Computed values

* elementary step CH$_{3}$CHI* + * → CH$_{2}$CHI* + H* on Pt(111): rev-vdW-DF2 (remark: not checked against measurements) reaction energy with each species adsorbed separately -0.01 eV
* loss of one H atom from adsorbed N2H4 to the Mo(110) surface, leaving NH2NH* and H*, at a PF3 precoverage of 3.6 per nm², 1.12 nm² cell: optB88-vdW//rev-vdW-DF2 (remark: not checked against measurements) reaction energy with each species adsorbed separately -0.97 eV